DFT results

K2FeCl6 (Fm-3m)
functional: DFT-PBE
volumetric mass density: 2.40 g/cm3
E<sub>coh</sub>: 2.96 eV/atom

RuVF<sub>6</sub> (R-3, No. 148)
functional: r²SCAN+rVV10
maximum local moment m<sub>max</sub>: 1.47 Bohr magnetons
μ<sub>0M</sub>: 0.12 T

TlHg<sub>3</sub>O<sub>2</sub>F<sub>3</sub> (C2, No. 5)
functional: DFT-HSE06
calculated VBM–CBM gap: 2.87 eV

Na<sub>3</sub>Bi<sub>3</sub>O<sub>8</sub> (Pm, No. 6)
functional: DFT-HSE06
calculated VBM–CBM gap: 2.43 eV

ZrTa<sub>2</sub>CoB<sub>6</sub> (Amm2, No. 38)
functional: DFT-r2SCAN
average volume per atom: 9.7 Å³ per atom

Tl<sub>3</sub>Be<sub>2</sub>Br<sub>11</sub> (P321, No. 150)
functional: r²SCAN+rVV10
volumetric mass density: 5.43 g/cm3
energy above the convex hull of competing phases: 40 meV atom⁻¹
E<sub>coh</sub>: 2.75 eV/atom

Cu2ZnGeS4 (P-42c)
functional: DFT-r2SCAN
volumetric mass density: 4.41 g/cm3
energy above the convex hull of competing phases: 14 meV atom⁻¹
E<sub>coh</sub>: 3.67 eV/atom
observed: Cu2ZnGeS4 (tetragonal): density = 4.3561 g/cm³ (from lattice parameters, X-ray)

Zr<sub>2</sub>FeCoSb<sub>2</sub> (P-4m2, No. 115)
functional: DFT-PBE
heat of formation: -0.60 eV/atom

Cs2AlH2(BH4) (Cmcm)
functional: DFT-r2SCAN
volumetric mass density: 2.60 g/cm3
energy above the convex hull of competing phases: 15 meV atom⁻¹
E<sub>coh</sub>: 2.88 eV/atom

W<sub>3</sub>Ru<sub>4</sub>SnB<sub>2</sub> (P4/mbm, No. 127)
functional: DFT-PBE
net spin moment: 0.00 μB per atom

BaSnF4 (No. 129)
functional: DFT-HSE06
calculated VBM–CBM gap: 4.58 eV

PbTa<sub>2</sub>O<sub>6</sub> (P-31m, No. 162)
functional: DFT-PBE
heat of formation: -2.52 eV/atom